Simulation summary

According to r2SCAN+U, rhombohedral C2CoLuO6 (R-3) has a magnitude of C_Q(O) of 7.56 MHz and a highest-frequency O NQR line of 2.04 MHz.

At the r2SCAN meta-GGA level, Ti3AlN (C2/m) shows a D(E_F) of 0.43 per eV per atom.

At the r2SCAN shifted to the HSE06 gap level, orthorhombic F6Ga2Si (Pnnm) shows an E_onset (direct absorption, α = 1/μm) of 5.14 eV, a theoretical absorption edge offset above E_g of 0.17 eV, an E_onset (direct absorption, α = 10/μm) of 5.25 eV, a direct absorption coefficient at 589 nm of 0.00 per μm and an ideal solar cell efficiency η (thickness L = 0.5 μm, direct absorption) of 0.0 %.

At the r2SCAN meta-GGA level, monoclinic BBr2Cl3Sc4 (C2/m) shows a 3d orbital population per Sc atom (occupied states) of 1.7, a scandium 3d band centre (filled states only, Fermi level at zero) of -2.72 eV, a 2p orbital population per B atom (occupied states) of 2.8, a boron 2p band centre (filled states only, Fermi level at zero) of -1.84 eV, a 4p orbital population per Br atom (occupied states) of 5.4 and a bromine 4p band centre (filled states only, Fermi level at zero) of -5.73 eV.

According to r2SCAN meta-GGA, monoclinic Ni2Pt8Ta (C2/m) has a net magnetic moment μ of 0.2 μB per atom.

At the r2SCAN meta-GGA level, CoPdIn2 (P4/mmm) shows a magnetic moment at the Co site of 1.38 Bohr magnetons and a magnetic moment at the Pd site of 0.04 Bohr magnetons.

According to r2SCAN meta-GGA, the 119Sn Mössbauer spectrum of monoclinic ordered BeSnAs1.5P0.5 (C2) has a chemical isomer shift of tin relative to SnO2 or CaSnO3 of 1.76 mm/s, a QS(Sn) of -0.13 mm/s, a principal component of the electric field gradient at the tin site of 1.37 ×10²¹ V/m² and an electric field gradient asymmetry η at the tin nucleus of 0.90.

According to HSE06 hybrid DFT, Cs2PuO2Cl4 (C2/m) has a theoretical energy gap of 2.7 eV.

At the r2SCAN meta-GGA level, orthorhombic Al2PdYb (Cmcm) shows a principal component of the electric field gradient at the palladium site of 6.82 ×10²¹ V/m², an electric field gradient asymmetry η at the palladium nucleus of 0.61, a magnitude of C_Q(Pd) of 109 MHz, a highest-frequency Pd NQR line of 30.7 MHz, a principal component of the electric field gradient at the aluminum site of 1.78 ×10²¹ V/m² and an electric field gradient asymmetry η at the aluminum nucleus of 0.40.

According to r2SCAN meta-GGA, orthorhombic Pt6Rh5V (Immm) has a net magnetic moment μ of 0.0 μB per atom.

At the r2SCAN+rVV10 level, defect chalcopyrite HgGa2Se4 (I-4) shows an electron mass m* in the basal (ab) plane of 0.13 m_e and an effective electron mass in the c direction of 0.22 m_e.

According to r2SCAN meta-GGA, rhombohedral BaGa12Zn6 (R-3m) has a plasma frequency ω_p of 5.17 eV, a Fermi-surface rms average of v_F of 7.77 ×10⁵ m/s, a ρ_0λ product of 15.2 ×10⁻¹⁶ Ω m², a smallest principal plasma frequency of 4.96 eV, a largest principal plasma frequency of 5.57 eV and a resistivity scaling figure of merit ρλ for the best axis of 13.6 ×10⁻¹⁶ Ω m².